Computed values

PBEsol predicts that Ni₆BSn₂ (P-62m, No. 189) has a N(EF) of 0.514 states/eV per atom.
PBE gives WGeSi (I4mm, No. 107) (-0.75% equibiaxial strain in (001)) a volume of 14 Å³/atom.
PBE predicts that MgAg₂SiTe₄ (Ama2, No. 40) (remark: doubtful: it includes the strain energy of another functional's geometry) has a ΔE vs. I-4 order of 99.58 meV atom⁻¹.
RPBE predicts that CoAl2O4 (Fd-3m) (remark: not the ground state; doubtful: it includes the strain energy of another functional's geometry) has a ΔEf of -2.2 eV per atom. In the lab, it shows a formation enthalpy of -1948.9 kJ/mol (298 K).
PET-MAD-S 1.6+D3(BJ) (machine-learned potential) predicts that Ag₂CaH₂Cl₂ (P4/mmm, No. 123) has a volume of 21 Å³/atom.
PBE predicts that the cobalt nickel antimonide CoNiSb₆ (C2/m, No. 12) has a largest local spin magnetic moment μ_spin of 0.000 μ_B.
rSCAN gives the tungsten molybdenum oxide WMoO₆ (P4/mmm, No. 123) a theoretical lowest direct band-gap energy E_dir of 0.455 eV.
PET-MAD-S 1.6 (machine-learned potential) predicts that GeSiCSn (Pmm2, No. 25) (at 12 GPa) has a volume of 16 Å³/atom.
PET-OMat-S (machine-learned potential) gives In4Al2P3Sb3 (P3m1) a C44 of 24.04 GPa, a Poisson's ratio (Hill) of 0.272, a Vickers hardness (empirical model) of 4.018 GPa, a polycrystalline P-wave velocity of 4.296 km/s, a shear sound speed (polycrystalline) of 2.404 km/s and a Debye temperature ΘD from the average sound velocity of 258.7 K.
PBEsol predicts that IrAgNiAl₉ intermetallic (P4mm, No. 99) has a ΔEf of -0.2 eV per atom.
PBE gives SnSi₄C₅ (I-4, No. 82) a volume of 11 Å³/atom.
PBEsol gives HfSiC₂ (R3m, No. 160) a volume of 13 Å³/atom.
PBEsol predicts that InNbO₂S₂ (P2₁, No. 4) has a compression modulus of 72 GPa.
rev-vdW-DF2 predicts that Sn₂Hf₄C₃Ge₃ (P3m1, No. 156) has a ΔEf of 0.3 eV per atom.
PBE gives the strontium hafnium titanium oxide Sr₂HfTiO₆ (P4/mmm, No. 123) (at 15 GPa) (remark: doubtful) a hole effective mass (harmonic mean over directions) of 1.234 m0.
r2SCAN predicts that the indium gallium arsenide InGa₃As₄ (Amm2, No. 38) (+3% equibiaxial strain in (001)) has an E(ε) − E(0) of 13.72 meV atom⁻¹ and an average in-plane stress (σxx + σyy)/2 (tensile > 0) of 2.949 GPa.